Computed values

[r²SCAN] orthorhombic Pt10YSr [#47]: CIELAB lightness L* = 84, CIELAB a* = 0.00, CIE b* = 5, chroma (C*_ab) = 5
[r²SCAN] NaCu2NbS4 [Ama2]: dE_g/dP = -80.8 meV/GPa, computed band-gap deformation potential dE_g/d ln V = 0.88 eV, computed change in the smallest direct energy gap per unit volumetric strain = 0.67 eV, hydrostatic bulk modulus = 10.9 GPa
[r2SCAN+rVV10] Li4ZnBr6 [Cc]: mean Bader charge on lithium atoms = 0.91 e, mean Bader charge on zinc atoms = 1.00 e, mean Bader charge on bromine atoms = -0.77 e
[r²SCAN] SrMg2ReN4 [Pmn21]: effective mass of holes in the c direction = 3.1 m₀, hole effective mass along [100] = 4.1 m₀, hole effective mass along the b axis = 7.5 m₀
[r²SCAN] type-I clathrate Cu3Ba4Si20 (remark: metallic, and in good metals electrons carry most of the heat): K/μ = 1.81, longitudinal acoustic velocity = 5.97 km s⁻¹, shear wave velocity = 3.37 km s⁻¹, average speed of sound = 3.74 km s⁻¹, Θ_D = 408 K, amorphous limit of the lattice thermal conductivity = 0.95 W/(m K) [measured: Debye temperature = 300 K (type-I clathrate, electrical resistivity)]
[r²SCAN] monoclinic Ga2ScCl5 [#15]: r2SCAN band gap without spin-orbit coupling = 2.58 eV
[r2SCAN+rVV10] tetragonal BiCa4As2 [#122]: avg. Bader vol. (Ca) = 14.9 Å3, avg. Bader vol. (Bi) = 48.0 Å3, avg. Bader vol. (As) = 41.3 Å3
[r2SCAN+rVV10 shifted to the HSE06 gap] KMnP [P4/nmm]: refractive index for 589 nm light polarised normal to the c axis = 3.33, c-axis refractive index at 589 nm = 2.77
[r²SCAN] L10 CdPd: interband contribution to ε_2 at 0.5 eV = 17, interband contribution to ε_2 at 0.75 eV = 17, interband contribution to ε_2 at 1 eV = 14, interband contribution to ε_2 at 1.25 eV = 12, interband contribution to ε_2 at 1.5 eV = 9.7, interband contribution to ε_2 at 2 eV = 9.7
[r2SCAN+U] monoclinic MnZn2TeO6 [#15]: effective mass of electrons = 0.31 m₀
[r²SCAN] tetragonal NpRa4N5 [#79], Mössbauer signal from 237Np nuclei: Np IS vs. NpAl2 = -61 mm/s
[r²SCAN] tetragonal AlMn2Si [#139]: Mn 3d partial density of states at the Fermi level per eV per Mn atom = 0.94, Al 3p partial density of states at the Fermi level per eV per Al atom = 0.13, Si 3p partial density of states at the Fermi level per eV per Si atom = 0.23
[r2SCAN+rVV10] NaPaI4 [C2/m]: shortest Pa–I bond length = 3.08 Å, shortest Na–I bond length = 3.13 Å
[r²SCAN] monoclinic Ni3CoMn4Ge4 [#6]: highest spin moment in any atom-centred sphere = 3.69 μ_B
[HSE06] tetragonal GaLiCl4 [#82]: computed smallest direct gap = 6.18 eV, computed band gap with SOC = 6.16 eV
[HSE06] Ag3CuSe2 [Ibam]: computed E_g = 1.0 eV
[HSE06] orthorhombic ScOF [#61]: computed smallest direct gap = 6.55 eV, computed band gap with SOC = 6.53 eV
[r²SCAN] monoclinic La8O3N4 [#12]: plasma energy = 3.10 eV, root-mean-square Fermi velocity = 4.29 ×10⁵ m/s, electrical resistivity times electron MFP = 24.2 ×10⁻¹⁶ Ω m², minimum unscreened plasma frequency = 2.95 eV, largest principal plasma frequency = 3.27 eV, resistivity–mean free path product along the best axis = 22.2 ×10⁻¹⁶ Ω m²
[r²SCAN] monoclinic GaNi2 [#12]: width of the hyperbolic frequency range = 0.00 eV, average imaginary part of the interband relative permittivity (800–2500 nm) = 38
[r²SCAN] PtAuSn4 [P4/mmm]: interband contribution to ε_2 at 3 eV = 14, interband contribution to ε_2 at 5 eV = 6.9
[r2SCAN+rVV10] BaEuMgSb2 [Cmc21], 151Eu Mössbauer spectrum: Eu IS vs. EuF3 = -10.1 mm/s, quadrupolar coupling constant at the Eu nucleus = 8.32 mm/s, principal component of the electric field gradient at the europium site = 6.62 ×10²¹ V/m², quadrupole asymmetry parameter for europium = 0.13
[r2SCAN+rVV10] Sc2HfTe4 [C2/m]: bare Drude plasma energy = 1.52 eV, minimum unscreened ħω_p over polarizations = 1.44 eV, energy of the lowest-lying plasmon = 16.96 eV, percentage of solar radiation absorbed by an opaque slab = 63 %, luminous transmittance of a 10 nm thick film = 47 %, width of the hyperbolic frequency range = 0.00 eV
[r²SCAN] cubic ReSnF6 [#225]: AFM ordering temperature (T_N) = 2.0 K, mean-field estimate of the ordering temperature = 2.9 K, θ_CW = -5.7 K, magnon bandwidth = 0.74 meV
[r2SCAN+U] orthorhombic V2MnCs2O6Br2 [#35]: avg. Bader vol. (Cs) = 37.2 Å3, avg. Bader vol. (Mn) = 12.2 Å3, avg. Bader vol. (V) = 7.9 Å3, avg. Bader vol. (O) = 18.5 Å3, avg. Bader vol. (Br) = 38.3 Å3
[r2SCAN+rVV10] triclinic Po3Br [#2]: Po 6p partial density of states at the Fermi level per eV per Po atom = 0.044, Br 4p partial density of states at the Fermi level per eV per Br atom = 0.008
[r²SCAN] tetragonal SnTaTi [#139]: principal component of the electric field gradient at the titanium site = -4.02 ×10²¹ V/m², quadrupole asymmetry parameter for titanium = 0.00, magnitude of e²qQ/h at the Ti site = 24.0 MHz, highest NQR transition frequency for Ti = 5.15 MHz, principal component of the electric field gradient at the tantalum site = -16.3 ×10²¹ V/m², quadrupole asymmetry parameter for tantalum = 0.34
[r2SCAN+rVV10] Y8BiSb3Te4 [R-3m]: magnitude of e²qQ/h at the Sb site = 20.6 MHz, highest NQR transition frequency for Sb = 6.17 MHz
[r²SCAN] tetragonal Sn4IrNi3La2 [#115]: Fermi-level DOS including spin-orbit effects = 0.52 per eV per atom
[r²SCAN] monoclinic Zn2AuZr2 [#12]: ε′(633 nm) = -4.8, optical dielectric constant (imaginary part, 633 nm) = 19
[r2SCAN+rVV10] TlCuScSe3 [P21/m]: spectral position of the reflectivity minimum = 420 nm, R at the reflectance dip = 29 %
[r²SCAN] hexagonal Zn6Pd4Sr [#187]: bare Drude plasma energy = 6.00 eV, minimum unscreened ħω_p over polarizations = 5.59 eV, energy of the lowest-lying plasmon = 11.52 eV, −ε′/ε″ (633 nm) = 2.5, percentage of solar radiation absorbed by an opaque slab = 21 %, luminous transmittance of a 10 nm thick film = 43 %
[r²SCAN] cubic Ga2Cu6Ca3 [#229]: Ca 3d partial density of states at the Fermi level per eV per Ca atom = 0.59, Cu 3d partial density of states at the Fermi level per eV per Cu atom = 0.14, Ga 4s partial density of states at the Fermi level per eV per Ga atom = 0.033, Ga 4p partial density of states at the Fermi level per eV per Ga atom = 1.16